crystal, space group, case, method, result, expt.
CSe2, Pbcn, at 4 GPa, HSE, theoretical energy gap 1.78 eV, -
Au2 Ba1 Hf1 Te4, "I222, no. 23", -, PET-OMAD-S (machine-learned potential), formation energy -0.61 eV per atom, -
B2 Ge1 Hf4 Zn1, "P6̄m2, no. 187", -, PET-MAD-S 1.6 (machine-learned potential), volume 17.1 Å³/atom, -
Ag1 Co4 Ir1 Ti2, "P4/mmm, no. 123", -, MACE-MPA-0 (machine-learned potential), lowest zone-center optical phonon frequency (negative if imaginary) 115.5 cm-1, -
Ba1 Pb2 Te3, "P3̄m1, no. 164", +1% biaxial strain in the (0001) plane, LDA, theoretical direct band gap 1.149 eV, -
As2 S1 Se2, "R3̄m, no. 166", -, r²SCAN+D3(BJ), conduction-band effective mass 0.15 m_0, -
ordered Mg₀.₂Zn₀.₈S₀.₂Te₀.₈, "I4̄m2, no. 119", +3% uniaxial strain along [110], SevenNet-0 (machine-learned potential), E_strain 2.324 meV per atom; uniaxial stress (tension positive) 0.905 GPa, -
ordered Mg₀.₂₅Hg₀.₇₅Se₀.₅Te₀.₅, "Cmm2, no. 35", -, r²SCANh, theoretical direct band gap 0.684 eV, -
Ga3AlP3As, Pmm2, -, PET-MAD-S 1.6 (machine-learned potential), volume 20.9 Å³/atom, -
Al1 Ga3 N3 P1, "Pm, no. 6", -, GGA-PBEsol, formation energy -0.57 eV per atom, -
BaRhSO6, P312, +1.5% shear strain between [0001] and [11-20], PBEsol+DMFT, long-time d-shell moment in the paramagnet (maximum over sites) 0.772 μ_B; largest unscreened (instantaneous) d-shell local moment 1.399 μ_B, -
Pt1 Ru2 Si4 Ti1, "Pm, no. 6", -, r²SCAN, electronic density of states near the Fermi level (within about 0.2 eV) 0.202 states/eV per atom, -
D019 Fe₃Ga, "P6₃/mmc, no. 194", -2% uniaxial strain along [0001], r²SCAN, electronic density of states near the Fermi level (within about 0.2 eV) 0.524 states/eV per atom; spin polarisation of the electronic states near the Fermi level -31.14 %; maximum local spin moment 2.480 μ_B, "unstrained Fe3Ga (Fm-3m): ordered moment = 1.5 μB (for Fe, 298 K, site A)"
ordered AgIn₀.₅Ga₀.₅Se₂, "I4̄, no. 82", -, HSE, volume 29.2 Å³/atom, -
MnFeCo2Pd6, P21/m, on the lattice of MnFeCo2Ni6, HSE, electronic density of states near the Fermi level (within about 0.4 eV) 0.284 states/eV per atom; spin polarisation of the electronic states near the Fermi level -43.80 %; maximum local spin moment 3.921 μ_B, -
Ag2 Al1 Cu1 Sc4, "R3̄m, no. 166", -, r²SCAN, "elastic constant C33 166.4 GPa; elastic constant C44 34.12 GPa; ν (Hill average) 0.318; speed of sound (longitudinal, polycrystalline) 5.108 km/s; transverse sound velocity v_t of the polycrystalline aggregate 2.638 km/s; Θ_D (elastic) 328.7 K", -